{"compound": "non-crystalline Al2O3 carrying 7.2 OH per nm² of surface", "system": "Si atom (in C3H7Cl2Si; bonded to C and 2 Cl, and to O of the surface) of reacted Si(nPr)Cl3 (split into C3H7Cl2Si (on O) and Cl (with no bond to the surface)), coverage 0.90 per nm²", "method": "r²SCAN ΔSCF on r²SCAN+rVV10 geometries", "remark": "not checked against measurements; one small patch, and a learned potential made the glass; the surface is metastable, as it has a lower form; other products may be lower", "core-level Si 2p3/2 binding-energy shift (relative to Si bonded to C and 3 Cl in gaseous Si(nPr)Cl3) [eV]": -0.87, "initial-state part of the Si 2p3/2 shift (relative to Si bonded to C and 3 Cl in gaseous Si(nPr)Cl3) [eV]": -0.20, "final-state (screening) part of the Si 2p3/2 shift (relative to Si bonded to C and 3 Cl in gaseous Si(nPr)Cl3) [eV]": -0.67}